{"formula": "Si(110), with one H on each top Si atom versus amorphous SiO2 with 4.1 OH per nm²", "case": "initial uptake of PH3 with no inhibitor, precursor pressure at the surface 10 Pa", "xc": "transition-state theory on r²SCAN+rVV10 (no better than guessing on published processes)", "remark": "this method missed its lab check on sticking probabilities; first steps on ideal surfaces, not a film's selectivity; one patch of a glass that a learned potential made; the limits are for a further step that takes 1 s or no time; the slab has a lower form; this approach missed its lab check on selectivity", "lower limit of log10 of the uptake rate on H-terminated Si(110) over that on SiO2 (400 °C)": 0.1, "lower limit of log10 of the uptake rate on H-terminated Si(110) over that on SiO2 (500 °C)": 0.1, "lower limit of log10 of the uptake rate on H-terminated Si(110) over that on SiO2 (600 °C)": 0.2, "upper limit of log10 of the uptake rate on H-terminated Si(110) over that on SiO2 (400 °C)": 5.5, "upper limit of log10 of the uptake rate on H-terminated Si(110) over that on SiO2 (500 °C)": 5.6, "upper limit of log10 of the uptake rate on H-terminated Si(110) over that on SiO2 (600 °C)": 5.1}